First-principles data

## Cu2Al2Te3S (C2), at 600 K
r2SCAN+rVV10 results
lattice component of thermal conductivity (κl): 3.4 W m-1 K-1
isotope-pure lattice thermal conductivity (LTC): 3.4 W m-1 K-1
phonon thermal conductivity for a grain size of 100 nm: 1.9 W m-1 K-1
phononic thermal diffusivity: 2.1 mm²/s
CV per unit volume: 1.65 MJ/(m³ K)
heat-capacity-weighted anharmonic linewidth (% of frequency): 4.8

## CaO₆PdPt₂ (Cmmm), at T = 300 K
r²SCAN results
lattice thermal conductivity along the a axis: 41 W m-1 K-1
κ_lat (b axis): 33 W m-1 K-1
c-axis phonon thermal conductivity kph: 60 W m-1 K-1